Simulation summary

C(0001) [P6₃/mmc]/AlF₃(0001) [R3̄c] stack / r2SCAN+rVV10 with HSE06 band edges (remark: this method failed a lab check: a barrier's change between two metals on one substrate) / Ec − EF at the interface 0.527 eV / EF − Ev at the interface 10.2 eV
SrGa₄O₇(100) [C2/c] with a TiAl₃(101) [I4/mmm] overlayer / r2SCAN+rVV10 (remark: this method failed a lab check: work of separation) / work of separation per unit area 2.82 J/m²
R-3c LaAlO3(10-14) on P-4m2 InGaSb2(100) [zincblende (110)] / r2SCAN+rVV10 / work of separation per unit area 0.751 J/m² / minimum distance across the interface d_min 1.93 Å / interfacial dipole shift -1.01 eV
AlAs(100) [F4̄3m] with an YB₆(110) [Pm3̄m] overlayer, coincidence cell 2 / r2SCAN+rVV10 (remark: this method failed a lab check: work of separation) / work of separation per unit area 1.72 J/m²
GeSb₂Te₄(0001) [R3̄m] with an Ag(111) [Fm3̄m] overlayer / r2SCAN+rVV10 / minimum distance across the interface d_min 2.78 Å / interfacial dipole shift 0.300 eV
Si₀.₀₉₃₇₅Ge₀.₉₀₆₂₅/Zn₀.₈₇₅Cd₀.₁₂₅S₀.₅Se₀.₃₁₂₅Te₀.₁₈₇₅ on a (110) GaAs substrate / HSE06+SOC (remark: this method failed a lab check: barrier for electrons) / conduction band offset of Zn₀.₈₇₅Cd₀.₁₂₅S₀.₅Se₀.₃₁₂₅Te₀.₁₈₇₅ with respect to Si₀.₀₉₃₇₅Ge₀.₉₀₆₂₅ -0.0144 eV
I4/mmm Rb2HgO2(001) on F-43m InP(110), fit 2 / r2SCAN+rVV10 / work of separation per unit area 0.188 J/m² / minimum distance across the interface d_min 3.43 Å / interfacial dipole shift -1.03 eV
Ba₂SnO₄(001) [I4/mmm] with an Au(100) [Fm3̄m] overlayer / r2SCAN+rVV10 (remark: this method failed a lab check: work of separation) / work of separation per unit area 0.750 J/m²
P4/nmm ThOTe(001) on Fd-3m Ge(100), fit 4 / r2SCAN+rVV10 with HSE06 band edges / valence band offset of ThOTe with respect to Ge -0.675 eV / conduction band offset of ThOTe with respect to Ge -0.804 eV
BaCl₂(100) [Pnma] with a LaBi(100) [Fm3̄m] overlayer / r2SCAN+rVV10 (remark: this method failed a lab check: work of separation) / work of separation per unit area 0.813 J/m²
InGaP₂(001) with a LaSi₂ overlayer / r2SCAN with HSE06 band edges (remark: this method failed a lab check: a barrier's change between two contacts on one III–V crystal; this method failed a lab check: a barrier's change between two nitrides or other such compounds on Si or Ge) / Ec − EF at the interface 0.763 eV / EF − Ev at the interface 0.971 eV
Mg(101̄0) [P6₃/mmc]/BaSb₂O₆(101̄1) [P3̄1m] stack / r2SCAN+rVV10 with HSE06 band edges (remark: this method failed a lab check: a barrier's change between two metals on one substrate) / Ec − EF at the interface 0.215 eV / EF − Ev at the interface 4.65 eV
Bi₂O₂Se(112) [I4/mmm] with a Re(101̄0) [P6₃/mmc] overlayer / r2SCAN+rVV10 (remark: this method failed a lab check: work of separation) / work of separation per unit area 2.13 J/m²
InSe(0001) [P6₃/mmc]/Rb₂PtCl₆(111) [Fm3̄m] heterostructure / r2SCAN+rVV10 with HSE06 band edges / valence band offset of InSe with respect to Rb₂PtCl₆ 1.91 eV / conduction band offset of InSe with respect to Rb₂PtCl₆ 0.0122 eV
CuZn(110) deposited on Mo₂N(101) (anti-anatase type) / r2SCAN+rVV10 / interface separation energy 2.69 J/m² / work of adhesion Wad (at most 2γ_metal) 2.69 J/m² / contact angle (CA) 48.0 degrees / interlayer distance at the interface 1.72 Å
MoS₂(0001) [P6₃/mmc] with a PbTi₃O₇(001) [P2₁/m] overlayer / r2SCAN+rVV10 / work of separation per unit area 0.309 J/m² / minimum distance across the interface d_min 3.09 Å / interfacial dipole shift -0.180 eV